Mg3HfZr2N6 (C2/m) / PBEsol / average electronic part of the relative permittivity 8.567 / n_avg (long-wavelength limit, mean over directions) 2.927
rocksalt LuSe (Fm-3m) / vdW-DF-cx / density of states within about 0.4 eV of the Fermi energy 0.428 states/eV per atom
InGa6P7 (R3m), Pb replacing Ga (PbGa) (site 1 of 6), 1-in-18 replacement / HSE06 / calculated widest DOS gap near the Fermi level EF 0.739 eV / calculated occupied-unoccupied gap 0.128 eV / total spin magnetic moment of the cell 1 μB / largest on-site spin moment 0.117 μB
RbLiBr2 (Immm), neutral native Li interstitial (Li_i), periodic cell with 40 atoms / r²SCAN / maximum displacement of a host atom from its unrelaxed position 0.240 Å
VW4CN4 (P3m1), F replacing N (F_N) (site 4 of 4), 1-in-16 replacement / r²SCAN / a-axis lattice constant 2.861 Å / cell parameter along the c axis 14.22 Å / average of the 6 shortest interatomic distances from the doping site 2.360 Å / atomic volume change ΔΩ/Ω0 1.678 %
SnGe6STe6 (Cm), neutral Ge-site vacancy (VGe) (site 6 of 6), periodic cell with 42 atoms / r2SCAN+rVV10 / calculated widest DOS gap near the Fermi level EF 0.493 eV / calculated occupied-unoccupied gap 0.000 eV
NbIrCuAl (F-43m), (110) surface, 4.3 Å film / HSE06 / work function 4.58 eV
GaBiO4 (Cmmm) / MACE-MPA-0 (machine-learned potential) / lowest zone-center optical phonon frequency (negative if imaginary) 116.2 cm^-1
MgScAu2 (P63/mmc), (10-10) face, 11.8 Å slab / HSEsol (remark: doubtful: it includes the strain energy of another functional's geometry) / E_surf 1.70 J m⁻²
ScNi2Sb (Fm-3m), (110) face, 8.7 Å slab / LDA / work function 3.90 eV
Ti2RhSi2 (P4/mbm), As replacing Si (AsSi), 1-in-12 replacement / MS-PBEl (remark: doubtful: it includes the strain energy of another functional's geometry) / substitutional energy 0.22 eV
reidite (ZrSiO4) (I41/a), Zn substituting for Si, 1 in 8 / PBEsol / substitutional energy 8.04 eV